DFT results

Task: estimate the rev-vdW-DF2 result for the surface reaction Ru(CH2CHCHCH2)(CO)3* + O* ⟶ Ru(CO)3* + CH2CHCHCH2O* on the Ru(0001) slab (remark: the saddle is only one stage's, and another may be higher; a much lower path may exist; DFT didn't follow the whole path).
Answer: Ru-C distance in the transition state (breaking bond) 2.41 Å, C-O distance in the transition state (forming bond) 1.96 Å, magnitude of the transition state's imaginary frequency (rigid slab) 480 cm-1, net Bader charge on the adsorbate in the transition state -1.73 e and zero-point correction to the forward barrier -0.06 eV